Computed values

Q: What does HSE06 with spin–orbit coupling give for Sb for Si in plane 1 (site 1, with 3 Ti, 2 Ge and 1 Si as neighbours) at a contact of amorphous Ti0.62(Si,Ge)0.38 on Si0.5Ge0.5, sample 3?
A: The segregation energy from the bulk is -1.48 eV and the shift of the electron barrier is -0.04 eV.

Task: estimate the r²SCAN (VASP, relaxed, force limit: 0.1, k points: 4) result for P for Ge in the film (site 11, with 6 Ti and 2 Si as neighbours) at a contact of amorphous Ti0.50(Si,Ge)0.50 on Si0.5Ge0.5, sample 10.
Answer: segregation energy from the bulk -1.39 eV, shift of the electron barrier -0.026 eV and volume added by the dopant -5.75 Å³

Q: What does HSE06 with spin–orbit coupling give for the phosphorus impurity occupying silicon site 2 in plane 4, surrounded by 4 Si, at an amorphous Co0.50Si0.50 contact on silicon (sample 2)?
A: The segregation energy from the bulk is -0.71 eV and the shift of the electron barrier is -1.05 eV.

Task: estimate the HSE06 with spin–orbit coupling result for sample 6 of Si0.5Ge0.5 contacted by amorphous Ti0.50(Si,Ge)0.50 with the Si atom at site 1 of plane 3 (adjacent to 2 Ge and 2 Si) replaced by B.
Answer: segregation energy from the bulk -0.53 eV and shift of the electron barrier 0.416 eV

Task: estimate the r²SCAN (our DFT code, on VASP's structure, k points: 4) result for the S_Si defect coordinated to 2 Ti and 3 Si at site 2 in plane 1 of Si/a-Ti0.50Si0.50 junction sample 13.
Answer: segregation energy from the bulk -1.64 eV and shift of the electron barrier -0.05 eV

Task: estimate the HSE06 with spin–orbit coupling result for the arsenic atom replacing silicon at film site 22, with 5 titanium and 2 silicon neighbours, in wide sample 6 of an amorphous Ti0.50Si0.50 contact to silicon.
Answer: segregation energy from the bulk -0.8 eV and shift of the electron barrier -0.004 eV

Task: estimate the HSE06 with spin–orbit coupling result for the P-doped a-Ni0.50Si0.50/Si contact (sample 2, dopant on Si site 1 in the film, coordination 3 Ni + 4 Si).
Answer: segregation energy from the bulk -0.35 eV and shift of the electron barrier -0.101 eV

Task: estimate the r²SCAN (our DFT code, unrelaxed, k points: 4, spin orbit: False) result for the Sn_Si defect coordinated to 3 Ti and 3 Si at site 1 in plane 1 of Si/a-Ti0.50Si0.50 junction sample 11.
Answer: segregation energy from the bulk -0.46 eV and shift of the electron barrier -0.004 eV